A complex of silicon at the aluminum position and a native nitrogen interstitial (Si_Al–N_i) in wurtzite AlN (P6_3mc) (ground-state structure at each charge state q) was studied in HSE06 (remark: not checked against measurements), where its algebraically smallest eigenvalue of Pij, the elastic dipole tensor, in the 0 charge state (positive if the crystal expands) equals 3.6 eV, its middle principal value of the elastic dipole tensor Pij at q = 0 (positive = expands the crystal) equals 3.8 eV and its maximum eigenvalue of the elastic dipole tensor Pij for q = 0 (positive = expansive) equals 20.8 eV. Within HSE06, a complex of nitrogen at the oxygen position and titanium at the hafnium position (N_O–Ti_Hf) in baddeleyite-type HfO2 (ground-state structure at each charge state q) (remark: not checked against measurements) is found to have a lowest principal elastic dipole moment at charge -1 and EF = Ev (positive sign: defect expands the lattice) of -9.0 eV, a middle eigenvalue of the elastic dipole tensor, charge state -1, EF at the valence band maximum (positive for lattice expansion) of -4.1 eV and a largest principal value of the elastic dipole tensor in charge state -1 with the Fermi level at the VBM (positive for lattice expansion) of -1.8 eV.